Relaxed structures from a DFT study of these cases:
- an O vacancy with added H near the interface of HfO2/SiO2 on Si(001) (model 2)
- an O vacancy near the interface of HfO2/SiO2 on Si(001) (model 2)

They can include metastable forms and reference structures, such as a clean host or a free molecule. Learned potentials proposed many of the starting structures, and made any amorphous part.

A periodic cell (H5Hf33O129Si122, charge -1), relaxed in r2SCAN:
289
Lattice="10.8885 0 0 0 10.8885 0 -0.2638 -0.329 39.0348" pbc="T T T"
O 2.809 8.037 0.236
O 8.013 7.958 0.171
O 2.732 2.55 0.328
Si 9.082 9.15 0.541
Si 7.411 1.606 0.64
Si 1.71 6.872 0.592
Si 1.637 1.403 0.724
Si 9.037 3.412 0.715
Si 6.896 6.855 0.657
Si 3.91 9.16 0.729
Si 3.803 3.692 0.792
Si 10.841 8.003 1.729
Si 5.525 2.506 1.851
Si 8.09 5.215 1.895
Si 10.839 2.508 1.952
Si 2.738 10.703 2.024
Si 8.164 10.733 2.03
Si 2.681 5.29 2.064
Si 5.436 8.004 2.069
Si 9.531 6.61 3.192
Si 4.163 1.176 3.306
Si 1.277 3.914 3.34
Si 6.767 3.893 3.32
Si 1.293 9.313 3.259
Si 9.593 1.118 3.383
Si 4.095 6.601 3.398
Si 6.777 9.4 3.385
Si 2.737 2.55 4.632
Si 8.19 7.976 4.626
Si 8.174 2.525 4.657
Si 5.441 5.227 4.729
Si 10.836 5.287 4.676
Si 2.684 7.984 4.661
Si 0.031 10.653 4.727
Si 5.434 10.721 4.748
Si 1.408 1.166 6.022
Si 9.51 3.895 6.039
Si 1.348 6.616 6.034
Si 6.83 6.617 6.021
Si 4.057 9.333 6.048
Si 6.829 1.182 6.059
Si 4.068 3.881 6.069
Si 9.53 9.307 6.058
Si 0.025 2.53 7.373
Si 5.463 2.529 7.411
Si 2.709 5.264 7.41
Si 8.165 5.257 7.402
Si 0.013 7.963 7.415
Si 5.443 7.96 7.388
Si 2.741 10.711 7.414
Si 8.178 10.694 7.415
Si 4.105 1.178 8.774
Si 9.564 1.173 8.763
Si 1.361 3.892 8.768
Si 6.817 3.896 8.77
Si 4.083 6.61 8.787
Si 9.534 6.603 8.762
Si 1.388 9.337 8.755
Si 6.804 9.32 8.757
Si 2.754 2.556 10.126
Si 8.218 2.563 10.127
Si -0.01 5.244 10.13
Si 5.444 5.222 10.132
Si 8.181 7.959 10.115
Si 0.031 10.674 10.111
Si 5.451 10.687 10.114
Si 2.741 8.008 10.154
Si 6.865 1.144 11.414
Si 1.41 1.156 11.442
Si 1.339 6.62 11.47
Si 6.819 6.577 11.456
Si 9.56 9.313 11.474
Si 4.129 9.351 11.539
Si 4.109 3.878 11.552
Si 9.565 3.912 11.563
Si 5.528 2.435 12.834
Si 0.109 2.505 12.835
Si 2.726 5.336 12.843
Si 5.582 8.01 12.825
Si 8.172 10.66 12.779
Si 8.133 5.272 12.909
Si -0.043 7.923 12.885
Si 2.757 10.763 12.876
Si 9.532 1.163 14.1
Si 1.338 9.372 14.14
Si 6.778 3.834 14.24
Si 1.423 3.916 14.226
Si 4.135 6.739 14.159
Si 6.684 9.554 14.175
Si 4.115 1.238 14.304
Si 9.373 6.697 14.363
Si 5.025 4.935 15.346
Si 10.536 4.918 15.385
Si 10.67 10.534 15.448
Si 8.378 2.627 15.522
Si 3.388 3.205 15.456
Si 2.887 8.267 15.481
Si 8.246 8.521 15.588
O 9.469 3.787 15.893
O 9.527 9.476 16
Si 4.6 -0.049 16.247
O 3.74 9.427 16.291
H 0.414 0.266 16.649
O 2.097 7.374 16.601
H 6 10.542 16.588
H 5.373 5.243 16.766
O 0.365 5.312 16.782
O 7.979 1.897 16.938
O 3.61 2.887 17.092
O 7.547 8.32 17.106
Si 1.144 6.476 17.509
Si 4.321 1.655 17.898
O 0.007 7.432 18.161
Si 7.467 1.417 18.397
O 5.886 1.874 18.48
Si 7.516 9.058 18.542
O 7.564 10.672 18.515
O 2.045 5.663 18.594
O 3.722 7.575 19.106
O 3.388 1.626 19.285
O 6.231 8.523 19.427
O 8.777 8.501 19.439
O 4.172 10.101 19.447
O 8.458 2.037 19.56
Si 10.294 7.907 19.562
Si 2.992 6.265 19.728
Si 4.684 8.629 19.873
O 4.141 5.277 20.239
Si 3.542 0.417 20.304
O 0.477 8.809 20.309
O 9.956 6.582 20.511
O 10.36 3.783 20.569
Si 9.515 2.383 20.776
O 6.74 5.823 20.752
O 2.141 -0.124 20.981
O 10.611 1.137 20.962
O 1.96 6.615 20.96
Si 5.367 5.165 21.276
O 4.219 8.442 21.441
O 4.464 0.754 21.576
Hf 8.227 6.771 21.611
O 5.497 3.608 21.658
Hf 1.872 8.557 21.727
O 6.9 10.511 21.722
Hf 0.171 5.242 21.779
Si 0.903 0.569 21.903
O 8.697 2.44 22.192
O 9.059 8.691 22.219
Si 5.624 0.266 22.541
O 6.775 7.996 22.614
O 9.13 5.498 22.744
Si 7.65 9.397 22.651
O 0.577 10.06 22.709
O 5.032 5.8 22.793
O 1.555 1.637 22.882
O 0.503 7.404 22.992
O -0.079 3.769 23.084
O 1.988 5.039 23.117
O 6.045 1.534 23.476
O 2.865 8.231 23.528
Hf 5.346 3.564 23.596
Hf 4.872 7.762 23.603
O 5.345 10.027 23.71
Hf 9.05 3.34 23.911
Hf 10.305 8.891 24.035
Hf 1.564 3.224 24.108
O 8.088 10.085 24.055
O 3.633 2.8 24.292
O 7.142 4.014 24.266
Hf 1.904 6.587 24.449
O 8.895 7.746 24.991
Hf 6.65 0.394 25.227
O -0.171 2.429 25.203
O 3.764 6.559 25.161
O 8.223 1.878 25.272
O 6.097 7.53 25.273
O 0.607 5.244 25.35
O 0.039 10.275 25.423
O 0.613 7.849 25.633
O 5.161 4.36 25.844
O 9.05 4.5 25.913
O 2.008 3.354 26.131
Hf 9.927 6.355 26.119
O 5.792 1.939 26.172
Hf 9.775 0.849 26.281
Hf 3.873 2.705 26.401
Hf 7.122 3.602 26.382
O 5.685 10.026 26.446
Hf 7.45 8.558 26.451
O 8.185 10.485 26.535
Hf 5.117 6.283 26.726
Hf 0.193 3.723 27.016
Hf 1.182 9.446 27.138
O 3.278 0.913 27.197
O 3.068 8.745 27.261
O 6.795 5.233 27.516
O 8.915 7.549 27.491
O 9.706 2.336 27.68
O 6.208 7.761 27.841
O 0.038 0.063 27.878
O 10.692 5.568 27.861
Hf 4.48 10.09 28.133
O 3.787 6.141 28.226
O 7.233 2.801 28.29
O 3.826 3.416 28.312
O 1.089 2.716 28.516
O 0.723 8.06 28.491
Hf 2.821 1.765 29.137
O 6.438 10.086 29.08
Hf 2.701 7.652 29.236
O 2.341 10.186 29.185
Hf 9.902 7.131 29.289
O 4.614 0.846 29.369
Hf 10.471 1.38 29.436
Hf 6.594 1.268 29.542
Hf 7.144 4.495 29.504
O 8.591 0.73 29.605
O 8.851 5.445 29.735
O 4.407 8.582 29.652
Hf 6.36 8.098 29.889
Hf 4.088 4.697 29.978
O 5.884 6.007 29.981
O 8.504 8.401 30.082
O 5.643 3.178 30.241
O 1.427 1.248 30.5
O 2.678 5.983 30.492
O 2.884 3.201 30.801
O 10.477 10.438 30.781
O 10.451 2.842 31.034
O -0.182 6.443 30.994
O 1.827 8.215 31.049
Hf 1.614 10.186 31.171
Hf 8.498 10.293 31.226
O 7.829 3.808 31.354
O 7.004 1.1 31.481
Hf 9.679 4.716 31.556
O 6.744 9.197 31.663
Hf 1.353 2.71 32.015
O 3.37 10.395 32.035
O 4.923 4.71 32.124
Hf 1.543 6.521 32.232
Hf 6.134 2.862 32.299
O 0.791 4.58 32.465
O 5.388 7.4 32.564
O 1.112 0.719 32.902
O 4.7 1.599 32.882
Si 4.741 5.99 33.134
Si 6.175 8.72 33.116
O 8.846 10.33 33.2
Si 4.186 0.129 33.27
O 9.009 5.379 33.273
O 3.178 6.246 33.338
O 0.589 7.603 33.578
O 5.283 9.91 33.747
O 7.401 8.418 34.141
O 6.589 3.328 34.151
Si 1.664 0.912 34.414
O 1.588 2.611 34.361
O 3.15 0.336 34.541
O 5.618 5.759 34.461
Si 8.552 9.523 34.577
Si 9.256 5.146 34.841
O 10.203 3.814 34.994
Si 0.055 7.641 35.087
Si 6.412 4.543 35.18
O 9.922 8.899 35.2
Si 0.816 3.566 35.519
O 10.053 6.361 35.513
O 0.76 0.39 35.63
O 1.651 4.902 35.74
O 7.887 4.987 35.672
O 7.917 10.383 35.811
O 1.353 7.538 36.092
O 5.504 4.245 36.477
Si 1.964 6.164 36.736
O 0.758 2.658 36.853
O 3.584 6.172 36.907
Si 0.256 1.118 37.003
O 9.546 1.066 37.091
Si 8.379 -0.047 37.292
Si 4.72 5.18 37.538
O 7.154 0.648 38.117
O 1.193 5.87 38.144
O 9.035 9.615 38.148
O 0.899 0.443 38.311
H 9.146 3.466 38.362
O 5.81 6.048 38.359
O 3.972 4.111 38.462
H 4.277 9.42 38.552

A periodic cell (H5Hf33O129Si122, charge -1), relaxed in r2SCAN:
289
Lattice="10.8885 0 0 0 10.8885 0 -0.2638 -0.329 39.0348" pbc="T T T"
O 7.953 8.011 0.186
O 2.749 8.091 0.245
O 2.667 2.6 0.346
Si 7.365 1.654 0.631
Si 1.659 6.916 0.594
Si 9.028 9.198 0.557
Si 1.579 1.446 0.739
Si 8.98 3.465 0.722
Si 6.843 6.905 0.677
Si 3.849 9.213 0.741
Si 3.747 3.737 0.797
Si 10.782 8.046 1.734
Si 5.468 2.55 1.847
Si 8.032 5.264 1.909
Si 10.775 2.556 1.962
Si 2.676 10.751 2.044
Si 8.097 10.783 2.037
Si 2.623 5.337 2.07
Si 5.372 8.057 2.082
Si 9.465 6.666 3.204
Si 4.098 1.237 3.312
Si 6.695 3.944 3.322
Si 1.209 3.97 3.348
Si 1.22 9.364 3.267
Si 9.518 1.173 3.392
Si 4.024 6.657 3.407
Si 6.702 9.463 3.401
Si 2.667 2.605 4.641
Si 8.117 8.033 4.635
Si 8.095 2.58 4.665
Si 5.366 5.279 4.733
Si 10.763 5.343 4.688
Si 2.605 8.036 4.67
Si 10.842 10.704 4.733
Si 5.355 10.791 4.767
Si 1.327 1.222 6.026
Si 9.424 3.953 6.042
Si 6.749 6.675 6.024
Si 6.745 1.257 6.083
Si 3.988 3.943 6.08
Si 1.265 6.679 6.051
Si 3.962 9.4 6.051
Si 9.449 9.367 6.071
Si 5.377 2.607 7.443
Si 10.825 2.586 7.367
Si 2.625 5.323 7.42
Si 8.077 5.313 7.409
Si 5.357 8.034 7.373
Si 10.812 8.022 7.439
Si 2.635 10.759 7.432
Si 8.093 10.757 7.422
Si 4.011 1.226 8.769
Si 9.473 1.24 8.764
Si 1.264 3.946 8.764
Si 6.729 3.986 8.812
Si 3.995 6.703 8.769
Si 9.441 6.652 8.775
Si 1.272 9.401 8.804
Si 6.716 9.379 8.755
Si 2.644 2.593 10.105
Si 8.143 2.624 10.137
Si 10.781 5.289 10.139
Si 5.353 5.372 10.146
Si 8.081 8.014 10.119
Si 5.361 10.74 10.109
Si 2.645 8.053 10.172
Si 10.782 10.745 10.16
Si 6.759 1.219 11.402
Si 1.29 1.226 11.463
Si 3.986 3.983 11.452
Si 1.23 6.666 11.484
Si 6.733 6.709 11.536
Si 4.023 9.422 11.539
Si 9.406 9.357 11.52
Si 9.469 3.974 11.593
Si 5.405 2.596 12.696
Si 2.589 5.314 12.826
Si 8.012 10.731 12.834
Si 2.642 -0.08 12.863
Si 0.002 2.561 12.887
Si 8.033 5.33 12.944
Si 10.761 7.988 12.902
Si 5.435 8.123 12.922
Si 9.444 1.158 14.114
Si 4.069 1.333 14.109
Si 4.03 6.68 14.089
Si 6.688 3.833 14.223
Si 1.294 9.385 14.177
Si 1.348 3.92 14.323
Si 9.349 6.71 14.377
Si 6.62 9.602 14.417
Si 4.957 4.946 15.323
Si 3.399 3.168 15.419
Si 8.2 2.526 15.527
Si 10.414 4.878 15.473
Si 2.7 8.008 15.454
Si 10.626 10.558 15.467
Si 5.657 0.578 15.603
O 9.265 3.78 15.709
Si 8.272 8.48 15.674
O 9.522 9.474 16.059
O 1.814 6.902 16.272
H 3.937 9.687 16.351
H 0.357 0.341 16.643
O 3.502 8.856 16.601
H 5.284 5.305 16.735
O 3.801 2.705 16.972
O 0.025 5.129 17.01
O 8.233 1.919 17.067
O 7.6 8.206 17.173
Si 1.043 6.247 17.504
Si 4.684 1.509 17.676
O 0.141 7.406 18.188
Si 7.633 1.349 18.444
O 6.074 1.846 18.541
O 2.081 5.49 18.505
O 7.613 10.588 18.48
Si 7.588 8.981 18.591
O 3.6 1.311 18.961
O 3.907 7.266 19.029
O 4.174 9.813 19.344
O 6.338 8.41 19.493
O 8.868 8.447 19.473
O 8.6 1.883 19.644
Si 10.387 7.847 19.581
Si 3.045 6.048 19.658
Si 4.753 8.397 19.813
Si 3.68 0.234 20.122
O 4.129 5.022 20.249
O 0.548 8.756 20.34
O 10.027 6.505 20.488
O 10.477 3.668 20.603
O 6.748 5.727 20.7
Si 9.661 2.255 20.826
O 2.004 6.487 20.86
O 2.29 10.694 20.923
O -0.126 1.021 20.974
Si 5.405 5.015 21.243
O 4.654 0.624 21.349
O 4.24 8.233 21.371
Hf 8.254 6.685 21.534
O 5.616 3.474 21.654
Hf 2.005 8.426 21.671
Hf 0.233 5.174 21.779
O 7.03 10.428 21.792
Si 1.074 0.459 21.889
O 8.839 2.289 22.239
O 9.115 8.63 22.298
Si 5.657 0.142 22.486
O 6.816 7.862 22.562
O 9.139 5.414 22.669
Si 7.67 9.261 22.721
O 0.764 9.947 22.705
O 5.073 5.654 22.767
O 1.668 1.551 22.884
O 0.59 7.262 22.947
O -0.026 3.746 23.131
O 2.068 4.94 23.103
O 6 1.401 23.48
O 2.915 8.107 23.49
Hf 5.404 3.511 23.585
Hf 4.921 7.672 23.57
O 5.253 9.861 23.563
Hf 9.108 3.254 23.925
Hf 10.459 8.76 23.987
Hf 1.618 3.132 24.109
O 7.904 9.846 24.217
O 3.694 2.783 24.316
O 7.198 3.921 24.264
Hf 1.989 6.473 24.439
O 9.011 7.639 24.93
O -0.129 2.344 25.197
O 3.834 6.502 25.165
O 6.157 7.481 25.225
Hf 6.654 0.38 25.254
O 8.264 1.804 25.272
O 0.685 5.169 25.366
O 0.034 10.177 25.41
O 0.708 7.766 25.597
O 5.237 4.361 25.854
O 9.109 4.442 25.901
O 2.041 3.264 26.136
Hf 10.008 6.29 26.113
O 5.835 1.945 26.193
Hf 9.812 0.778 26.293
Hf 7.575 8.536 26.316
Hf 3.936 2.744 26.412
Hf 7.18 3.585 26.394
O 5.663 10.027 26.417
O 8.203 10.47 26.591
Hf 5.199 6.294 26.733
Hf 0.229 3.66 27.014
Hf 1.204 9.368 27.127
O 3.109 8.785 27.211
O 3.362 0.972 27.275
O 9.016 7.55 27.433
O 6.866 5.222 27.52
O 9.748 2.277 27.68
O 6.346 7.773 27.768
O 0.101 0.018 27.876
O -0.175 5.496 27.867
Hf 4.492 10.134 28.123
O 3.865 6.211 28.242
O 7.269 2.791 28.304
O 3.88 3.515 28.314
O 1.125 2.707 28.536
O 0.775 7.965 28.462
O 6.478 10.134 29.046
Hf 2.922 1.901 29.18
O 2.351 10.004 29.214
Hf 9.947 7.096 29.27
Hf 2.748 7.722 29.271
Hf 10.543 1.348 29.442
O 4.62 0.836 29.455
Hf 7.183 4.487 29.51
Hf 6.622 1.267 29.569
O 4.502 8.601 29.614
O 8.637 0.76 29.658
O 8.887 5.43 29.744
Hf 6.459 8.138 29.791
Hf 4.157 4.798 29.994
O 5.962 6.046 29.972
O 8.591 8.428 30.036
O 5.659 3.204 30.248
O 1.539 1.236 30.491
O 2.737 6.04 30.524
O 2.915 3.288 30.809
O 10.53 10.461 30.799
O 10.516 2.822 31.035
O -0.141 6.414 30.985
O 1.834 8.21 31.097
Hf 1.664 10.178 31.191
Hf 8.549 10.298 31.24
O 7.865 3.781 31.354
O 7.002 1.095 31.511
Hf 9.717 4.693 31.56
O 6.813 9.144 31.64
Hf 1.407 2.715 32.021
O 4.977 4.77 32.125
O 3.411 10.36 32.066
Hf 6.145 2.881 32.301
Hf 1.559 6.514 32.255
O 0.809 4.568 32.488
O 5.328 7.464 32.649
O 4.652 1.655 32.838
O 1.164 0.736 32.914
Si 6.201 8.752 33.105
Si 4.747 6.02 33.17
O 8.872 10.348 33.213
Si 4.22 0.165 33.264
O 9.022 5.365 33.267
O 3.173 6.203 33.38
O 0.578 7.598 33.583
O 5.387 10.012 33.715
O 7.418 8.433 34.142
O 6.561 3.321 34.172
Si 1.708 0.927 34.431
O 1.622 2.624 34.382
O 5.633 5.768 34.488
O 3.199 0.356 34.555
Si 8.558 9.54 34.586
Si 9.26 5.14 34.838
O 10.216 3.815 34.993
Si 0.043 7.648 35.089
Si 6.41 4.541 35.2
O 9.924 8.914 35.217
Si 0.827 3.575 35.524
O 10.039 6.367 35.513
O 0.796 0.403 35.644
O 7.896 4.964 35.675
O 1.647 4.918 35.756
O 7.909 10.401 35.814
O 1.34 7.556 36.096
O 5.503 4.265 36.507
Si 1.948 6.186 36.743
O 0.759 2.673 36.862
O 3.568 6.202 36.914
Si 0.255 1.134 37.001
O 9.542 1.088 37.07
Si 8.362 -0.008 37.29
Si 4.697 5.204 37.546
O 7.139 0.703 38.106
O 1.168 5.901 38.15
O 9.001 9.661 38.169
O 0.865 0.466 38.33
H 9.094 3.518 38.369
O 5.769 6.079 38.382
O 3.927 4.142 38.463
H 4.214 9.481 38.569

A periodic cell (H5Hf33O129Si122, charge +1), relaxed in r2SCAN:
289
Lattice="10.8885 0 0 0 10.8885 0 -0.2638 -0.329 39.0348" pbc="T T T"
O 7.95 8.025 0.209
O 2.745 8.111 0.252
O 2.662 2.617 0.361
Si 7.36 1.664 0.628
Si 1.66 6.93 0.581
Si 9.026 9.212 0.562
Si 1.57 1.464 0.74
Si 8.973 3.481 0.717
Si 6.834 6.919 0.677
Si 3.845 9.234 0.738
Si 3.748 3.751 0.799
Si 10.784 8.061 1.733
Si 5.468 2.563 1.855
Si 8.026 5.279 1.91
Si 10.769 2.579 1.962
Si 2.672 10.771 2.045
Si 8.097 10.803 2.044
Si 2.623 5.358 2.069
Si 5.367 8.079 2.083
Si 9.462 6.684 3.202
Si 4.092 1.252 3.317
Si 1.205 3.993 3.344
Si 6.693 3.963 3.328
Si 1.218 9.384 3.268
Si 9.516 1.2 3.397
Si 4.019 6.682 3.411
Si 6.697 9.485 3.402
Si 2.663 2.628 4.637
Si 8.114 8.055 4.631
Si 8.097 2.607 4.674
Si 5.366 5.305 4.736
Si 10.762 5.365 4.686
Si 2.603 8.063 4.677
Si 10.843 10.73 4.734
Si 5.349 10.808 4.774
Si 1.327 1.251 6.028
Si 1.26 6.701 6.048
Si 6.749 6.703 6.029
Si 6.742 1.281 6.081
Si 3.984 3.968 6.076
Si 9.427 3.985 6.055
Si 3.961 9.421 6.071
Si 9.445 9.393 6.065
Si 5.378 2.638 7.437
Si 10.833 2.616 7.377
Si 2.625 5.351 7.416
Si 8.079 5.353 7.421
Si 10.805 8.047 7.429
Si 5.36 8.05 7.393
Si 2.635 10.796 7.442
Si 8.087 10.78 7.418
Si 4.021 1.267 8.777
Si 9.463 1.268 8.754
Si 1.275 3.983 8.773
Si 6.726 4.019 8.809
Si 3.994 6.709 8.785
Si 9.435 6.702 8.793
Si 1.264 9.421 8.789
Si 6.719 9.409 8.769
Si 2.674 2.648 10.12
Si 8.137 2.661 10.128
Si 10.787 5.334 10.137
Si 5.369 10.777 10.12
Si 10.759 10.756 10.132
Si 5.353 5.376 10.177
Si 2.643 8.082 10.158
Si 8.077 8.063 10.161
Si 1.284 1.244 11.381
Si 6.77 1.257 11.413
Si 4.021 3.994 11.541
Si 1.239 6.711 11.481
Si 4.021 9.447 11.526
Si 9.461 4.015 11.568
Si 6.717 6.737 11.559
Si 9.4 9.421 11.565
Si 2.611 -0.05 12.795
Si 0.016 2.577 12.784
Si 5.467 2.58 12.802
Si 2.604 5.388 12.845
Si 8.024 -0.047 12.895
Si 8.041 5.367 12.95
Si 10.766 8.026 12.903
Si 5.401 8.158 12.949
Si 3.983 1.325 14.123
Si 9.506 1.281 14.142
Si 1.332 3.915 14.192
Si 4.009 6.743 14.206
Si 1.267 9.475 14.162
Si 6.728 3.901 14.298
Si 9.335 6.775 14.362
Si 6.636 9.62 14.424
Si 3.339 3.205 15.394
Si 4.94 4.965 15.387
Si 10.529 5.006 15.353
Si 2.75 8.255 15.483
Si 10.627 10.633 15.5
Si 8.408 2.754 15.578
Si 8.278 8.521 15.714
Si 4.959 -0.034 15.785
O 9.437 3.962 15.988
O 9.52 9.538 16.052
O 3.807 9.496 16.277
O 0.612 5.446 16.558
H 0.377 0.367 16.692
H 5.217 5.265 16.82
O 2.078 7.653 16.831
O 8.098 1.901 16.935
O 3.765 2.714 16.937
O 7.579 8.265 17.186
H 3.725 9.468 17.258
Si 1.184 6.51 17.569
Si 4.605 1.582 17.742
O -0.084 7.247 18.223
Si 7.614 1.406 18.404
O 6.042 1.915 18.448
O 7.56 10.659 18.425
O 2.113 5.605 18.538
Si 7.581 9.053 18.613
O 3.549 1.36 18.99
O 3.951 7.299 19.049
O 4.056 9.838 19.18
O 6.294 8.523 19.472
O 8.879 8.586 19.452
O 8.594 1.974 19.555
Si 10.306 7.832 19.641
Si 3.081 6.098 19.726
Si 4.721 8.483 19.821
Si 3.602 0.218 20.109
O 4.169 5.057 20.258
O 0.585 8.696 20.269
O 10.429 3.769 20.549
O 9.925 6.529 20.59
Si 9.622 2.361 20.808
O 6.777 5.685 20.824
O 2.212 -0.157 20.881
O 2.041 6.516 20.92
O 10.712 1.115 20.982
O 4.653 0.522 21.285
Si 5.372 5.069 21.355
O 4.183 8.441 21.351
O 7.025 10.339 21.634
Hf 1.953 8.464 21.734
O 5.495 3.526 21.777
Hf 0.257 5.181 21.839
Hf 8.249 6.594 21.763
Si 1.014 0.508 21.89
O 8.745 2.416 22.177
O 9.145 8.541 22.225
Si 5.712 0.077 22.395
Si 7.754 9.279 22.633
O 6.848 7.894 22.655
O 0.68 9.979 22.663
O 5 5.862 22.751
O 1.691 1.533 22.891
O 9.242 5.368 22.875
O 0.019 3.608 23.016
O 0.58 7.315 22.979
O 2.032 4.974 23.13
O 6.13 1.35 23.32
O 2.927 8.151 23.525
O 5.386 9.9 23.603
Hf 5.461 3.259 23.691
Hf 4.933 7.688 23.663
Hf 9.141 3.299 23.92
Hf 10.387 8.829 24.049
O 8.176 10.043 23.993
Hf 1.634 3.14 24.117
O 3.658 2.712 24.314
O 7.216 3.973 24.252
Hf 1.964 6.52 24.476
O 8.956 7.713 24.991
Hf 6.728 0.309 25.161
O 8.285 1.81 25.236
O -0.101 2.377 25.212
O 3.812 6.524 25.211
O 0.625 5.185 25.324
O 6.163 7.464 25.31
O 0.101 10.23 25.42
O 0.666 7.792 25.623
O 5.813 1.954 25.867
O 5.215 4.313 25.879
O 9.103 4.44 25.916
O 2.073 3.347 26.14
Hf 9.97 6.305 26.121
Hf 9.821 0.8 26.281
Hf 3.913 2.665 26.436
Hf 7.186 3.569 26.372
O 5.729 10.012 26.417
Hf 7.485 8.504 26.497
O 8.232 10.423 26.494
Hf 5.163 6.221 26.767
Hf 0.238 3.677 27.023
O 3.365 0.866 27.202
Hf 1.224 9.412 27.175
O 3.106 8.693 27.28
O 6.879 5.197 27.515
O 8.951 7.495 27.496
O 9.72 2.302 27.676
O 0.042 0.013 27.886
O -0.147 5.521 27.856
O 6.219 7.729 27.871
Hf 4.522 10.033 28.133
O 7.161 2.712 28.24
O 3.865 3.352 28.346
O 3.821 6.074 28.252
O 1.127 2.634 28.497
O 0.75 8.012 28.499
O 6.47 10.033 29.079
Hf 2.848 1.696 29.166
Hf 2.73 7.586 29.248
O 2.348 10.179 29.169
Hf 9.918 7.085 29.304
O 4.635 0.77 29.4
Hf 10.487 1.339 29.444
Hf 7.167 4.431 29.501
O 8.605 0.7 29.615
Hf 6.604 1.211 29.573
O 8.881 5.383 29.723
O 4.421 8.539 29.672
Hf 6.371 8.042 29.934
Hf 4.109 4.637 30.011
O 5.923 5.94 29.982
O 8.511 8.342 30.098
O 5.671 3.122 30.265
O 1.433 1.207 30.518
O 2.694 5.93 30.511
O 2.903 3.141 30.819
O 10.488 10.395 30.785
O 10.471 2.813 31.027
O -0.167 6.409 31.004
O 1.853 8.177 31.045
Hf 1.62 10.146 31.183
Hf 8.514 10.262 31.245
O 7.851 3.761 31.354
O 7.034 1.059 31.51
Hf 9.694 4.681 31.563
O 6.753 9.183 31.675
Hf 1.359 2.675 32.028
O 3.368 10.382 32.044
O 4.936 4.671 32.136
Hf 1.553 6.495 32.243
Hf 6.161 2.821 32.327
O 0.804 4.55 32.477
O 5.428 7.357 32.531
O 1.107 0.693 32.922
O 4.732 1.556 32.908
Si 4.758 5.964 33.13
Si 6.18 8.69 33.121
O 8.851 10.318 33.214
Si 4.186 0.096 33.289
O 9.002 5.359 33.267
O 3.199 6.24 33.337
O 0.59 7.606 33.567
O 5.262 9.854 33.758
O 6.585 3.315 34.182
O 7.403 8.403 34.155
Si 1.661 0.893 34.433
O 1.593 2.593 34.377
O 5.624 5.753 34.467
O 3.146 0.312 34.556
Si 8.545 9.517 34.59
Si 9.255 5.138 34.836
O 10.205 3.808 34.99
Si 0.048 7.645 35.073
Si 6.416 4.543 35.197
O 9.915 8.898 35.216
Si 0.816 3.564 35.518
O 10.056 6.357 35.497
O 0.755 0.388 35.659
O 7.893 4.984 35.682
O 1.649 4.902 35.751
O 7.9 10.386 35.819
O 1.344 7.55 36.083
O 5.51 4.276 36.509
Si 1.946 6.179 36.727
O 0.747 2.671 36.864
O 3.564 6.2 36.914
Si 0.23 1.138 37.007
O 9.517 1.101 37.089
Si 8.346 -0.007 37.288
Si 4.699 5.212 37.542
O 7.121 0.699 38.115
O 1.171 5.909 38.147
O 8.993 9.671 38.179
O 0.844 0.48 38.344
H 9.092 3.543 38.37
O 5.761 6.095 38.389
O 3.941 4.15 38.474
H 4.214 9.506 38.571
